According to MACE-MPA-0 (machine-learned potential), NiPt3Pd8Tl4 (space group I4/mmm) has a heat of formation of -0.13 eV per atom.

At the AM05 level, Mg2ScTiRh2Pt2 (space group P-42m) (remark: doubtful: it includes the strain energy of another functional's geometry) shows a heat of formation of -0.80 eV per atom.